Computed values

At the r2SCAN level, Sr2Rh4PtB4 [Fmmm] shows an imaginary part of the interband dielectric function at 0.5 eV of 20, an imaginary part of the interband dielectric function at 0.75 eV of 27, an imaginary part of the interband dielectric function at 1 eV of 23, an imaginary part of the interband dielectric function at 1.25 eV of 24, an imaginary part of the interband dielectric function at 1.5 eV of 36 and an imaginary part of the interband dielectric function at 2 eV of 17.
According to r2SCAN, SrCaIr4 [F-43m] has an imaginary part of the interband dielectric function at 0.5 eV of 50, an imaginary part of the interband dielectric function at 0.75 eV of 46, an imaginary part of the interband dielectric function at 1 eV of 35, an imaginary part of the interband dielectric function at 1.25 eV of 48, an imaginary part of the interband dielectric function at 1.5 eV of 66 and an imaginary part of the interband dielectric function at 2 eV of 35.
According to r2SCAN, HfZrNiAs [P21/m] has an imaginary part of the interband dielectric function at 0.5 eV of 58, an imaginary part of the interband dielectric function at 0.75 eV of 48, an imaginary part of the interband dielectric function at 1 eV of 31, an imaginary part of the interband dielectric function at 1.25 eV of 20, an imaginary part of the interband dielectric function at 1.5 eV of 16 and an imaginary part of the interband dielectric function at 2 eV of 15.
According to r2SCAN, Cu3HfS4 [Amm2] has an imaginary part of the interband dielectric function at 3 eV of 8.6 and an imaginary part of the interband dielectric function at 5 eV of 6.5.
At the r2SCAN level, Mg2Hf2Zr [I4/mmm] shows an imaginary part of the interband dielectric function at 3 eV of 13 and an imaginary part of the interband dielectric function at 5 eV of 5.1.
At the r2SCAN level, VZn [P4/mmm] shows an imaginary part of the interband dielectric function at 3 eV of 24 and an imaginary part of the interband dielectric function at 5 eV of 7.9.
According to r2SCAN, LaZn2Ge2 [I4/mmm] has an imaginary part of the interband dielectric function at 0.5 eV of 27, an imaginary part of the interband dielectric function at 0.75 eV of 21, an imaginary part of the interband dielectric function at 1 eV of 26, an imaginary part of the interband dielectric function at 1.25 eV of 30, an imaginary part of the interband dielectric function at 1.5 eV of 30 and an imaginary part of the interband dielectric function at 2 eV of 21.
At the r2SCAN level, Mg4PdPt2 [R-3m] shows an imaginary part of the interband dielectric function at 3 eV of 7.5 and an imaginary part of the interband dielectric function at 5 eV of 3.6.